Computed values

1. ferroelectric orthorhombic hafnia, complex of zirconium on the hafnium site and titanium on the hafnium site, charge +1, spin 1/2, about C1 symmetry, nucleus: Zr with 7 O at 2.01 to 2.51 Å, part of the defect, 4.68 Å from the atom with the most spin: r²SCAN on HSE06 geometries (remark: a lower, rearranged state exists; the electron may be partly the host's own) spin density integrated over the atom's Voronoi cell 0.000 electrons
2. 4H-SiC (space group P63mc), Cl on C's site next to interstitial F, 4H polytype, charge -1, spin 1/2, on the hexagonal site of C, about C1 symmetry, nucleus: C with 4 Si at 1.84 to 1.89 Å, 1.84 Å from the atom with the most spin: r²SCAN on HSE06 geometries spin density integrated over the atom's Voronoi cell 0.028 electrons